DFT results

gas-phase reaction Al(N(CH3)2)2(hfac) → AlH(N(CH3)2)(hfac) + CH3NCH2, hfac: hexafluoroacetylacetonate by RPBE//PBE0-D3(BJ) (remark: not checked against measurements) -> reaction enthalpy at 298 K 120.2 kJ mol⁻¹
the gas-phase reaction SiH2(NHtBu)2 + NH3 → SiH(NH2)(NHtBu)2 + H2 by PBE0-D3(BJ) -> reaction enthalpy at 298 K -51.2 kJ mol⁻¹, reaction entropy at 298 K and 1 bar -37 J/(mol K)
gas-phase reaction CHCCCH → CHCCC + H by PBE0-D3(BJ) -> reaction enthalpy at 298 K 533.8 kJ mol⁻¹, reaction entropy at 298 K and 1 bar 133 J/(mol K)
the gas-phase reaction Ru(chd)(CO)2 + Si(OH)(OSiH3)3 → RuH(OSi(OSiH3)3)(chd)(CO)2, second reactant: a molecular model of a lone silanol; surface modeled: silica; chd: 1,3-cyclohexadiene by PW6B95-D3(BJ)//ωB97X-D3(BJ) (remark: not checked against measurements; the path may end in a higher isomer of the product) -> enthalpy of reaction at 298 K -37.8 kJ mol⁻¹
homogeneous gas reaction in which Ru(CO)3 oxidatively adds CH3OH to afford RuH(CH3O)(CO)3 by CCSD(T)//ωB97X-D3(BJ) (remark: the same calculation in ωB97M-V missed its lab check on transition metals' reaction enthalpies) -> enthalpy of reaction at 298 K -125.5 kJ mol⁻¹
gas-phase abstraction pathway from TaF5 + CH3 to TaF4 + CH3F by PBE0-D3(BJ)//ωB97X-D3(BJ) (remark: the same calculation in ωB97M-V missed its lab check on transition metals' reaction enthalpies; strong spin-orbit coupling is left out) -> enthalpy of reaction at 298 K 109.5 kJ mol⁻¹
gas-phase reaction TeCl2 + NH3 → TeCl(NH2) + HCl by ωB97M(2)//PBE0-D3(BJ) (remark: not checked against measurements) -> reaction enthalpy at 298 K 27.9 kJ mol⁻¹
gas-phase abstraction Ru(C2H5)Cp(CO)2 + H → Ru(CH3CH)Cp(CO)2 + H2 by PW6B95-D3(BJ)//ωB97X-D3(BJ) (remark: the same calculation in ωB97M-V missed its lab check on transition metals' reaction enthalpies) -> enthalpy of reaction at 298 K -31.7 kJ mol⁻¹
the gas-phase reaction In(NEtMe)3 + NH3 → In(NH2)(NEtMe)2 + HNEtMe by ωB97M-V//PBE0-D3(BJ) (remark: not checked against measurements) -> reaction enthalpy at 298 K -1.6 kJ mol⁻¹, Gibbs energy change on reaction at 298 K and 1 bar -15 kJ mol⁻¹, Gibbs energy change on reaction at 500 K and 1 bar -25 kJ mol⁻¹, Gibbs energy change on reaction at 700 K and 1 bar -36 kJ mol⁻¹
gas-phase reaction Bi(NHMe)3 → BiH(NHMe)2 + HN=CH2 by r²SCAN-D4//PBE0-D3(BJ) (remark: not checked against measurements) -> reaction enthalpy at 298 K 113.5 kJ mol⁻¹
gas-phase reaction In(vinyl)3 → InH(vinyl)2 + C2H2 by CCSD(T)//PBE0-D3(BJ) (remark: not checked against measurements) -> reaction enthalpy at 298 K 153.4 kJ mol⁻¹
the gas-phase reaction WCl5 + Si(CH3)(OSiH3)3 → W(CH3)Cl4 + SiCl(OSiH3)3, second reactant: a molecular model of a methyl; surface modeled: a low-k organosilicate by PBE0-D3(BJ)//ωB97X-D3(BJ) (remark: not checked against measurements; strong spin-orbit coupling is left out) -> enthalpy of reaction at 298 K 3.7 kJ mol⁻¹
gas-phase reaction GeH3(NEtMe) → GeH4 + MeN=CHMe by ωB97M-V//PBE0-D3(BJ) (remark: not checked against measurements) -> reaction enthalpy at 298 K 66.0 kJ mol⁻¹, Gibbs energy change on reaction at 298 K and 1 bar 24 kJ mol⁻¹, Gibbs energy change on reaction at 500 K and 1 bar -5 kJ mol⁻¹, Gibbs energy change on reaction at 700 K and 1 bar -34 kJ mol⁻¹
gas-phase reaction In(OtBu)3 → In(OH)(OtBu)2 + Me2C=CH2 by ωB97M(2)//PBE0-D3(BJ) (remark: not checked against measurements) -> reaction enthalpy at 298 K 70.0 kJ mol⁻¹
gas-phase reaction AsH2(SH) → AsH + H2S by PBE0-D3(BJ) (remark: not checked against measurements) -> reaction enthalpy at 298 K 170.1 kJ mol⁻¹, reaction entropy at 298 K and 1 bar 132 J/(mol K)
the gas-phase reaction Sn(tBu)(NMe2)3 + H2O → Sn(tBu)(NMe2)2(OH) + HNMe2 by r²SCAN-D4//PBE0-D3(BJ) (remark: not checked against measurements) -> reaction enthalpy at 298 K -36.7 kJ mol⁻¹
gas-phase reaction MoHBr5 → MoBr4 + HBr by CCSD(T)//PBE0-D3(BJ) (remark: not checked against measurements) -> reaction enthalpy at 298 K -96.2 kJ mol⁻¹
gas-phase reaction GeMe4 + NH3 → GeMe3(NH2) + CH4 by ωB97M-V//PBE0-D3(BJ) (remark: not checked against measurements) -> reaction enthalpy at 298 K -23.6 kJ mol⁻¹, Gibbs energy change on reaction at 298 K and 1 bar -27 kJ mol⁻¹, Gibbs energy change on reaction at 500 K and 1 bar -29 kJ mol⁻¹, Gibbs energy change on reaction at 700 K and 1 bar -32 kJ mol⁻¹
the gas-phase reaction cyclo[C(CH2CH3)CH2CH2CH2CH] → cyclo[C(CH2CH3)CH2CH2CHCH] + H by ωB97M-V//PBE0-D3(BJ) (remark: not checked against measurements) -> reaction enthalpy at 298 K 350.4 kJ mol⁻¹
gas-phase reaction Hf(OMe)3(OEt) → HfH(OMe)3 + MeCHO by ωB97M(2)//PBE0-D3(BJ) (remark: not checked against measurements) -> reaction enthalpy at 298 K 221.9 kJ mol⁻¹
gas-phase reaction WHBr4 → WBr3 + HBr by ωB97M-V//PBE0-D3(BJ) (remark: not checked against measurements) -> reaction enthalpy at 298 K 121.4 kJ mol⁻¹, Gibbs energy change on reaction at 298 K and 1 bar 77 kJ mol⁻¹, Gibbs energy change on reaction at 500 K and 1 bar 46 kJ mol⁻¹, Gibbs energy change on reaction at 700 K and 1 bar 15 kJ mol⁻¹
gas-phase ligand exchange WH2Cp2 + Zn(C2H5)2 → WH(C2H5)Cp2 + ZnH(C2H5) by r²SCAN-D4//ωB97X-D3(BJ) (remark: not checked against measurements) -> enthalpy of reaction at 298 K 44.9 kJ mol⁻¹
gas-phase protolysis Ni(CH2CHCH2)Cp + HCOOH → Ni(CH2CHCH2)(HCOO) + CpH by PW6B95-D3(BJ)//ωB97X-D3(BJ) (remark: the same calculation in ωB97M-V missed its lab check on transition metals' reaction enthalpies) -> enthalpy of reaction at 298 K 30.9 kJ mol⁻¹
the gas-phase reaction Al(iPr-amd)I2 → AlHI2 + CH3CH(CH3)NC(CH3)NC(CH3)CH3, iPr-amd: N,N'-diisopropylacetamidinate by ωB97M(2)//PBE0-D3(BJ) (remark: not checked against measurements) -> reaction enthalpy at 298 K 315.1 kJ mol⁻¹